Computed values

Task: estimate the r2SCAN meta-GGA result for monoclinic RhTi6S12 (C2/m, no. 12).
Answer: states at the Fermi level 0.29 per eV per atom

Task: estimate the r2SCAN meta-GGA result for cubic LaAu4Sb (F-43m, no. 216).
Answer: states at the Fermi level 0.17 per eV per atom

Task: estimate the r2SCAN meta-GGA result for hexagonal Zr5CuPb3 (P63/mcm, no. 193).
Answer: states at the Fermi level 0.68 per eV per atom

Q: What does r2SCAN meta-GGA give for Sr4Rh2Zn3 (C2/m)?
A: The states at the Fermi level is 0.56 per eV per atom.

Q: What does r2SCAN meta-GGA give for hexagonal CePdZn (P-62m, no. 189)?
A: The states at the Fermi level is 1.00 per eV per atom.

Task: estimate the r2SCAN meta-GGA result for SrSnSi (C2/m).
Answer: states at the Fermi level 0.14 per eV per atom

Q: What does r2SCAN meta-GGA give for tetragonal Ca5AuIn4 (P4/mmm, no. 123)?
A: The states at the Fermi level is 0.46 per eV per atom.

Q: What does r2SCAN meta-GGA give for tetragonal Ca3Ag4In (P4/mmm, no. 123)?
A: The states at the Fermi level is 0.50 per eV per atom.